We ran PBEsol on WPd4 (I4/m) and found that its second-order elastic constant C33 is 334.6 GPa, its second-order elastic constant C44 is 133.0 GPa, its polycrystalline Poisson's ratio ν (Hill average) is 0.326, its polycrystalline P-wave velocity is 5.179 km s⁻¹, its speed of sound (shear waves, polycrystal) is 2.629 km s⁻¹ and its Debye temperature ΘD from the average sound velocity is 359.6 K.
We ran r2SCAN on ZrNb2WC4 (R3m) and found that its second-order elastic constant C33 is 548.8 GPa, its second-order elastic constant C44 is 234.0 GPa, its polycrystalline Poisson's ratio ν (Hill average) is 0.223, its polycrystalline P-wave velocity is 7.942 km s⁻¹, its speed of sound (shear waves, polycrystal) is 4.741 km s⁻¹ and its Debye temperature ΘD from the average sound velocity is 694.4 K.
We ran optB88-vdW on YGe (P63/mmc) (started as wurtzite) and found that its heat of formation is -0.41 eV/atom.
When tetragonal Ca2NiAu3Ga4 (P-4m2, no. 115) (+3.6% biaxial strain parallel to (100), zero out-of-plane strain) is calculated with PBEsol (remark: doubtful), the strain energy per atom is 28.55 meV/atom.
We ran PBEsol on tetragonal SrPt2P2 (I4/mmm, no. 139) and found that its heat of formation is -0.79 eV/atom.
We ran OFR2 on rhombohedral Ca2MgRhO6 (R-3, no. 148) (-1.2% (0001) biaxial strain) (remark: not the ground state) and found that its electronic DOS in a window of about ±0.2 eV centered on the Fermi energy is 0.299 states/eV per atom, its degree of spin polarisation around EF is 13.07 % and its highest spin moment of any atom is 1.269 μB.
When tetragonal BeCdSiO4 (I-4, no. 82) is calculated with TM, the direction-averaged hole mass mh (harmonic mean) is 1.865 m0.
When hexagonal Zr5Ta (P-62m, no. 189) (lattice parameters set to Ti5Ta values) is calculated with LDA, the electronic DOS in a window of about ±0.2 eV centered on the Fermi energy is 1.198 states/eV per atom.
When B20 MnSi (P213, no. 198) (under uniaxial strain of +1.5% in the [001] direction, other dimensions fixed) is calculated with EV93, the magnetic moment is 0.50 Bohr magnetons per atom. Measurements on unstrained MnSi (B20, P213) find a saturation moment per atom of 0.2 μB (spontaneous moment per Mn; helimagnetic in zero field).
When tetragonal BaLa2MgS5 (I4/mcm, no. 140) (uniaxially strained by +1% along [110]) is calculated with PET-OMAD-S (machine-learned potential), the volume is 24.2 Å3/atom.
When triclinic In3Al3P2Sb3As (P1, no. 1) is calculated with PBEsol, the electron effective mass m* is 0.06 m0.
We ran PBEsol on orthorhombic WCo5 (Cmmm, no. 65) and found that its electronic DOS in a window of about ±0.2 eV centered on the Fermi energy is 1.178 states/eV per atom, its degree of spin polarisation around EF is -32.66 % and its highest spin moment of any atom is 1.256 μB.